compound & symmetry & functional & remark & result \\
\hline
alpha-CuInSe$_2$ & - & PET-OMat-S (machine-learned potential) & - & min. optical phonon freq. at Γ (imag. as negative) 53.91 cm^-1 \\
ZrTiSe4 & P2/m & BEEF-vdW & doubtful: it relaxed to a cell whose proportions differ from the given one's by over 8%; without LO-TO splitting & top zone-centre optical mode 268 cm^-1 \\
trigonal Ga$_5$AlN$_6$ & P3m1 & PET-OMAD-S (machine-learned potential) & - & E$_f$ -0.75 eV per atom \\
cubic ZrPtPdIn & F$\bar{4}$3m & GGA-PBEsol & - & C$_{44}$ 65.59 GPa; intraband plasma frequency ω$_p$ (isotropic average) 4.451 eV; orientation-averaged ρλ product 12.06 10⁻¹⁶ Ω m²; ν$_{VRH}$ 0.411 \\